[DFT (PBEsol)] hexagonal AgCl(10-10) in #186, 3.6-Å-thick slab: mean distance to the nearest neighbour = 2.456 Å, distance between the film's outermost nuclei = 1.720 Å, shortest distance between two atoms = 2.456 Å
[optB88-vdW] monoclinic ordered MoS1.5Se0.5 in #11, atomically thin sheet, layer count 1: mean electron mass = 0.48 electron masses
[rev-vdW-DF2] Ge2SbAlSe5 in P3m1: volume = 23.4 Å³ per atom
[DFT-LDA] trigonal ordered Ga0.5Al0.5N(11-20) in #156, 4.7-Å-thick slab: calculated smallest direct gap = 1.606 eV
[DFT (PBEsol)] orthorhombic AuCuAl4 in #67, point defect Cd_Al (next to 11 Al and 4 Cu), with 3.12% cadmium: lattice constant a = 5.168 Å, lattice constant b = 8.587 Å, lattice constant c = 8.683 Å, mean distance from the doped site to its 15 nearest neighbours = 2.997 Å, change in volume per atom = 0.687 %
[r2SCAN meta-GGA] trigonal ordered AlIn0.5Ga0.5O3 in #164, point defect Cl_O (next to 1 Al and 3 Ga), with 16.7% chlorine (remark: doubtful: the moment doesn't fit the electron count, so bands are partly filled on this k-mesh): net spin moment of the cell = 0.815 μB, largest spin moment on one atom = 0.305 μB
[HSEsol] trigonal Al3NPAs(11-20) in #156, 5.5-Å-thick slab: ionization potential = 5.75 eV
[RPBE] orthorhombic FeTe2 (remark: doubtful: it includes the strain energy of another functional's geometry): energy of formation = -0.08 eV per atom [experiment: formation enthalpy -17.2 kcal/mol, or -0.249 eV/atom (298 K)]
[DFT (PBE)] hexagonal Li3P, point defect Se_P, on 1 of 6 sublattice sites (remark: doubtful: the moment doesn't fit the electron count, so bands are partly filled on this k-mesh): net spin moment of the cell = 0.852 μB, largest spin moment on one atom = 0.006 μB
[DFT (PBE)] rhombohedral ordered Ba0.5Sr0.5TiO3 in #160, neutral point defect Sr_i, 30-atom supercell, referenced to the pure elements: defect formation energy = 4.29 eV
[DFT (PBEsol)] orthorhombic ordered Mg0.2Cd0.4Zn0.4Te(010) in #44, 4.5-Å-thick slab: ionization potential = 5.43 eV
[DFT (PBEsol)] orthorhombic ordered Zr0.25Ti0.75O2 in #65, neutral point defect V_Ti (site 2 of 2), 24 atoms per supercell (remark: doubtful: the moment doesn't fit the electron count, so bands are partly filled on this k-mesh): calculated widest gap near the Fermi level = 1.754 eV, calculated gap between filled and empty levels = 0.000 eV